## wet-etch step in which aqueous HF2⁻ breaks the Hf-O bond of the HfO2 cluster model Hf(OH)3-OHf(OH)3, 4 further explicit waters, etchant at 1 mol/L, a path on which the metal first binds the new group
ωB97M-V/SMD//B3LYP-D4 results
remark: this method missed its lab check; includes the metal's uptake of water; the metal may hold too few waters; forms with a further bridge, which can be much lower, were left out
Gibbs energy of the reactant complex relative to the separated reactants (25 °C): -122.6 kJ/mol
Gibbs energy of the first transition state relative to the separated reactants (Hf-F forms, 25 °C): -82.5 kJ/mol
Gibbs energy of the first intermediate relative to the separated reactants (with the bond whole and a new group other than water on the metal, 25 °C): -152.8 kJ/mol
Gibbs energy of the second transition state relative to the separated reactants (Hf-F forms, 25 °C): -115.4 kJ/mol
Gibbs energy of the second intermediate relative to the separated reactants (with the bond whole and a new group other than water on the metal, 25 °C): -185.9 kJ/mol
Gibbs energy of the third transition state relative to the separated reactants (Hf-O breaks, 25 °C): -130.3 kJ/mol

## m-phase Hf0.5Zr0.5O2 (P21/c) containing scandium at 9.38% and phosphorus at 9.38% of all cations, stress-free, one quasi-random Hf13Zr13Sc3P3O64 cell
r2SCAN results
remark: not checked against measurements
energy relative to the polar Pca21 phase: -96.9 meV per formula unit

## gaseous PMe2(NHMe), name: dimethyl(methylamino)phosphine
binary-encounter-Bethe (BEB) theory on G0W0 levels//ωB97X-D3(BJ) results
remark: not checked against measurements
electron-impact ionization rate coefficient (Maxwellian electrons, kT = 2 eV): 6.1e-16 m³/s
electron-impact ionization rate coefficient (Maxwellian electrons, kT = 3 eV): 4.2e-15 m³/s
electron-impact ionization rate coefficient (Maxwellian electrons, kT = 5 eV): 2.4e-14 m³/s
electron-impact ionization rate coefficient (Maxwellian electrons, kT = 10 eV): 1.2e-13 m³/s

## the reaction Ru(cymene)(chd)* → Ru(chd)* + cymene* on Ru(10-15) precovered with 0.6 cymene per nm², 1.69 nm² cell, chd: 1,3-cyclohexadiene, cymene: p-cymene
harmonic transition-state theory on RPBE//rev-vdW-DF2 results
remark: the barrier may be far too high, as the path may not begin at the reactant's lowest pose; the search may have missed a lower arrangement of the layer; may be too fast, as any rise to the separated fragments isn't counted
log10 of the reaction probability per collision from the gas (300 °C, if the layer doesn't block it): -6.3

## isolated Mg adatom at the A-type step (square microfacet) of Al(111)
transition-state theory on RPBE with r2SCAN+rVV10's prefactor results
remark: the same calculation in r2SCAN+rVV10 missed its lab check on barriers; the prefactor is assumed, and may be tenfold off
rate per path of descending the step by exchange (25 °C): 3.4e+10 s⁻¹
rate per path of descending the step by exchange (100 °C): 7.3e+10 s⁻¹

## Zr at the coincidence interface of Rh(111) with Ti-terminated TiN(111), one solute atom per 1.00 nm², matched at 16:13 surface cells, rotated by 13.9°, TiN strained by -0.4% and -0.4%
PBEsol results
remark: not checked against measurements; an idealized interface, with no sites tried inside the TiN
segregation energy from a substitutional site in bulk Rh (negative if bound) (most stable site): -0.04 eV

## amorphous 2:1:3 indium-gallium-zinc oxide, In atom (bonded to 6 O; 2.31 Å from the defect) at an O vacancy with one H 3.7 Å away (charge +1; as H on metal; the missing O was bonded to 3 In and 2 Zn; the metals nearest to the vacant site are Zn at 2.2 Å, In at 2.2 Å, In at 2.3 Å, In at 2.5 Å and Zn at 2.5 Å)
LAK on r2SCAN geometries results
remark: such values missed their lab check, which had only other elements; a learned potential made the glass
quadrupole coupling C_Q of ¹¹⁵In: -127 MHz

## the gas-phase protolysis NbF3I2 + HI → NbF2I3 + HF
ωB97M-V//ωB97X-D3(BJ) results
remark: this method missed its lab check on activation energies
activation enthalpy at 298 K (from separated reactants, singlet path): 43.0 kJ/mol

## c-BN, vacancy on the boron sublattice neighboring silicon replacing boron, charge -1, spin 1/2, about Cs symmetry, nucleus: N with 4 B at 1.56 to 1.59 Å, 2.43 Å from the atom with the most spin
r2SCAN on HSE06 geometries results
quadrupole coupling eQVzz/h of ¹⁴N: 0.13 MHz
net spin on the atom (in its Voronoi cell): 0.043 electrons

## diffusive transport of ruthenium along the Σ3[1-10](111) symmetric tilt GB in rhodium (fcc)
PBEsol results
remark: the same calculation in r2SCAN missed its lab check; not relaxed in its magnetic state
segregation energy from its most stable site in bulk Rh (negative if bound): -0.02 eV

## C (Fd-3m), O on C's site next to O on C's site, charge -1, spin 1/2, about Cs symmetry, nucleus: C with 4 C at 1.48 to 1.55 Å, 1.48 Å from the atom with the most spin, mean of 2 alike
DD-PBE0 on HSE06 geometries results
isotropic ¹³C hyperfine coupling a: -24.3 MHz
axial ¹³C hyperfine coupling b (A∥ = a + 2b): 1.15 MHz
net spin on the atom (in its Voronoi cell): -0.003 electrons

## BAs:Mg (F-43m, [Mg] = 1.1×10²¹ cm⁻³, 3.12% of the B sublattice), periodic array of neutral dopants, at the undoped r2SCAN lattice, no spin-orbit coupling
r2SCAN results
remark: not checked against measurements
Fermi level below the valence band edge (undoped host with as many holes in rigid bands): 0.391 eV
density of states at the Fermi level (undoped host with as many holes in rigid bands): 4.7e+21 per eV per cm³